Calculated properties

amorphous In-Ga-Zn oxide (In:Ga:Zn = 2:2:1), In atom (bonded to 7 O; to 6 O without the defect; 2.75 Å from the defect) at interstitial H (charge +1; as a hydroxyl; nearest metals In at 2.5 Å, In at 2.7 Å, In at 2.7 Å, In at 2.7 Å and Zn at 2.7 Å) by HSE06 on r2SCAN geometries (remark: such values missed their lab check, which had only other elements; a learned potential made the glass; includes a lasting rearrangement of the glass; the sign means little, as η is near 1) → quadrupole coupling C_Q of ¹¹⁵In 123 MHz
reaction Rh(acac)(CO)2(g) + 3/2 Al(CH3)3(g) → Rh(s) + 3/2 Al(acac)(CH3)2(g) + 1/8 Hacac(g) + 3/8 CO2(g), Hacac: acetylacetone (enol), acac: acetylacetonate by rev-vdW-DF2 (remark: this method missed its lab check, putting depositions too far uphill) → electronic reaction energy -4.33 eV, reaction free energy with each gas at 1 bar (200 °C) -3.41 eV, reaction free energy with each gas at 1 bar (300 °C) -3.25 eV, reaction free energy with each gas at 1 bar (400 °C) -3.09 eV
gaseous SnHI2⁺, singlet, cation of: hydridodiiodotin by ωB97X-D3(BJ) → zero-point energy 0.220 eV
rearranged form of fluorinated rutile TiO2(110), with terminal F and bridging F, after replacing 0.9 O per nm² by 2 F each, reaction O(surface) + F2(g) → 2 F(surface) + 1/2 O2(g), 1.15 nm² cell by RPBE//r2SCAN+rVV10 (remark: not checked against measurements; sensitive to the slab's thickness) → mean reaction energy (from zero up to this coverage) -3.75 eV
the reaction AlHCl2* → AlCl2* + H* on Al/Co-terminated CoAl(110) by RPBE//rev-vdW-DF2 → activation barrier from the adsorbed reactant 0.02 eV, energy of the transition state relative to the gas-phase reactant -1.97 eV
vapor-phase elimination of atomic I from AsOI<sub>2</sub> to give AsOI by CCSD(T)//ωB97X-D3(BJ) (remark: not checked against measurements) → bond dissociation energy at 0 K 0.30 eV
TaCl<sub>5</sub> on the 0.5 ML threefold-O (2×1) precovered Mo(110) surface, coverage 0.89 per nm², reacted: split into TaCl4 (on Mo and O) and Cl (on Mo), 1 Ta-Cl bond opened by r2SCAN+rVV10 (remark: not checked against measurements; other products may be lower) → reactive adsorption energy from the gas (negative if exothermic) -3.44 eV
180° domain wall of (010) orientation in Hf<sub>0.929</sub>Si<sub>0.071</sub>O<sub>2</sub> in its polar orthorhombic Pca2_1 structure, with the tetragonal pattern reversed and the polar layers in register, which is locally Pbca, one random arrangement of 168 sites by LDA on r2SCAN+rVV10 geometries (remark: not checked against measurements) → wall energy -11 mJ/m²
In_6 cluster on hydroxylated α-Al<sub>2</sub>O<sub>3</sub>(0001) with 15.3 bridging OH groups per nm², unreacted with the surface by HSE06+D3(BJ)//r2SCAN+rVV10 (remark: the same calculation in r2SCAN+rVV10 missed its lab check; the flat form isn't level) → energy of the heaped or upright form less the flat-lying form 0.04 eV
potassium–calcium neutral-atom pair in isolation, lowest electronic state found, positive if the Ca end is positive by scalar-relativistic r2SCAN → dipole moment (1.1 Å apart) 0.06 D, dipole moment (1.2 Å apart) 0.18 D, dipole moment (1.3 Å apart) -0.03 D, dipole moment (1.4 Å apart) -0.33 D, dipole moment (1.5 Å apart) -0.73 D, dipole moment (1.6 Å apart) -1.18 D
interstitial hydrogen near the interface between amorphous Al<sub>2</sub>O<sub>3</sub> and the underlying amorphous InGa<sub>3</sub>Zn<sub>2</sub>O<sub>8</sub>, 5.5 Å into the amorphous InGa3Zn2O8 from interface 2, bonded to 1 O at charge +1, bonded to 2 Ga at charge -1 by TASK (remark: one site in one model; shallow levels aren't counted) → stable charge across the gap of amorphous InGa3Zn2O8 1 e
a-Ta<sub>2</sub>O<sub>5</sub> with an OH site density of 4.7 sites/nm², reaction O-[C4H12NSi]* + MoO2Cl2 → O-MoO2Cl* + [C4H12NSi]Cl at a full inhibitor layer of bis(dimethylamino)dimethylsilane (bound by SiMe2(NMe2)2 + H* → SiC4H12N* + C2H7N; 3.1 per nm²), less one molecule per cell,, 1.27 nm² cell by optB88-vdW//r2SCAN+rVV10 (remark: not checked against measurements; one patch of a glass that a learned potential made; the slab has a lower form) → transition-state energy (relative to the separated reactants) 0.89 eV, activation barrier (from the adsorbed state) 1.47 eV, reaction energy (from the separated reactants to the adsorbed products) -0.17 eV, reaction energy (from the separated reactants to the separated products) 0.04 eV